Q: What does AMSET without the carriers' screening of phonons (r²SCAN's bands fitted to HSE06's, with spin-orbit coupling) give for Pd3SnO8 in P21/c?
A: The n-type carrier mobility at 900 K computed with AMSET is 6 cm²/Vs, the maximum n-type power factor at 900 K (AMSET) is 22.3 μW/(cm K²), the n-type Seebeck coefficient S (10¹⁹ cm⁻³, 900 K, AMSET) is -539 μV/K, the maximum n-type thermoelectric figure of merit at 900 K for an assumed κ_L is 1.03, the electron mobility μ_e at 900 K along the second-highest-mobility axis (AMSET) is 8 cm²/Vs and the 1/τ_POP (electrons, pure crystal, 900 K) is 102.1 per ps.

Task: estimate the r2SCAN meta-GGA result for Bi2ClDyO4 in P4/mmm, #123.
Answer: r2SCAN electron-phonon coupling constant λ at a doping of 0.05 electrons per atom 0.25, ω_log (r2SCAN, electron doping of 0.05 e/atom) 21.7 meV, superconducting T_c from an anisotropic r2SCAN calculation with 0.05 extra electrons/atom 0.0 K and SC transition temperature (r2SCAN, electron-doped, 0.05 e⁻/atom) 0.0 K